Formula	Space group	Method	Static k value
Li2B6O9F2	Cc	r2SCAN	4.7
AuNa2Sb	Cmcm	r2SCAN and r2SCAN+rVV10	20.8